Q: What does revTPSS give for Au substituting for Cd in NiCd3 (space group Pm-3m) (16.7% Au)?
A: The density of states within about 0.4 eV of the Fermi level is 0.469 states/eV per atom.